Calculated properties

Hf2Se [P-3m1, #164] / r²SCAN+rVV10 / density: 11.67 g/cm³ / energy above competing phases: 24 meV/atom / cohesive energy: 6.29 eV/atom / states at Fermi level: 0.31 per eV per atom
MoO2Cl2 [P2_1, #4] / r²SCAN+D4 / density: 3.00 g/cm³ / energy above competing phases: 46 meV/atom [measured: MoO2Cl2 (phase not stated): density 3.31 g/cm³ (290 K)]
B2 GaNi / r2SCAN / density: 8.95 g/cm³ / cohesive energy: 4.11 eV/atom / states at Fermi level: 0.40 per eV per atom
Mg2Ca3Sb2Te2 [C2/c, #15] / r2SCAN / density: 3.95 g/cm³ / energy above competing phases: 135 meV/atom / cohesive energy: 3.36 eV/atom
ZrNi2Si2 [I4/mmm] / r2SCAN / density: 6.48 g/cm³ / energy above competing phases: -43 meV/atom / cohesive energy: 5.71 eV/atom / states at Fermi level: 0.51 per eV per atom
ThCuAsO [P4/nmm] / HSE06+D3 / density: 10.12 g/cm³ / energy above competing phases: -83 meV/atom
Bi3PbTi3La [Fmmm, #69] / r2SCAN / density: 9.39 g/cm³ / energy above competing phases: 20 meV/atom / cohesive energy: 3.93 eV/atom / states at Fermi level: 0.55 per eV per atom
Ga3Pd2Y [P6/mmm, #191] / r2SCAN / density: 8.19 g/cm³ / energy above competing phases: 7 meV/atom / cohesive energy: 4.26 eV/atom / states at Fermi level: 0.32 per eV per atom
cubic WNa2O4 / r2SCAN / density: 5.20 g/cm³ / energy above competing phases: -78 meV/atom / cohesive energy: 5.41 eV/atom
Rh17Nb3 [R-3m, #166] / PBE / density: 11.61 g/cm³ / energy above competing phases: 23 meV/atom / cohesive energy: 6.21 eV/atom / states at Fermi level: 1.14 per eV per atom
LiCo2Si2 [I4/mmm] / r2SCAN / density: 4.52 g/cm³ / energy above competing phases: 158 meV/atom / cohesive energy: 4.35 eV/atom / states at Fermi level: 0.54 per eV per atom
ZnBa2O2Se [P4/mmm, #123] / PBE / density: 5.93 g/cm³ / energy above competing phases: 84 meV/atom / cohesive energy: 4.26 eV/atom
SnMo4 [P4/nmm, #129] / r2SCAN / density: 9.50 g/cm³ / cohesive energy: 5.04 eV/atom / states at Fermi level: 0.595 per eV per atom
BiIn2Au3 [Cmcm, #63] / r²SCAN+rVV10 / density: 13.04 g/cm³ / cohesive energy: 3.37 eV/atom / states at Fermi level: 0.378 per eV per atom
proustite Ag3AsS3 / r²SCAN+rVV10 / density: 5.62 g/cm³ / energy above competing phases: -3 meV/atom / cohesive energy: 3.27 eV/atom [measured: density 5.629 g/cm³ (proustite)]
FeNbSi [Pnma, #62] / r2SCAN / density: 7.06 g/cm³ / energy above competing phases: -58 meV/atom / cohesive energy: 5.82 eV/atom / states at Fermi level: 0.59 per eV per atom
PbLi2Cl6 [C2/m, #12] / r²SCAN+rVV10 / density: 3.49 g/cm³ / energy above competing phases: 21 meV/atom / cohesive energy: 3.04 eV/atom
Pb4Hf9C6 [R-3m, #166] / r²SCAN+rVV10 / density: 13.04 g/cm³ / energy above competing phases: 26 meV/atom / cohesive energy: 7.09 eV/atom / states at Fermi level: 0.28 per eV per atom
Sc2Ra2O5 [Ima2, #46] / r2SCAN / density: 6.76 g/cm³ / energy above competing phases: 42 meV/atom / cohesive energy: 6.08 eV/atom
rock-salt ScAs [Fm-3m] / r²SCAN+rVV10 / density: 4.90 g/cm³ / cohesive energy: 5.25 eV/atom / states at Fermi level: 0.11 per eV per atom [measured: cohesive energy 945 kJ/mol (heats of formation)]
Al4CaO7 [C2/c, #15] / r2SCAN / density: 2.90 g/cm³ / energy above competing phases: 2 meV/atom / cohesive energy: 6.34 eV/atom [measured: density 2.9 g/cm³ (monoclinic, theoretical density)]
Sc2S3 [R-3c, #167] / r2SCAN / density: 2.92 g/cm³ / energy above competing phases: 37 meV/atom / cohesive energy: 5.54 eV/atom [measured: Sc2S3 (Fddd): density 2.897 g/cm³ (pycnometry), cohesive energy 5.71 eV per atom (heats of formation)]
NiAcGe3 [I4mm, #107] / LDA / density: 8.94 g/cm³ / states at Fermi level: 0.23 per eV per atom
Pt4PdSi [I4/mcm, #140] / r2SCAN / density: 17.12 g/cm³ / energy above competing phases: 68 meV/atom / cohesive energy: 5.60 eV/atom / states at Fermi level: 0.75 per eV per atom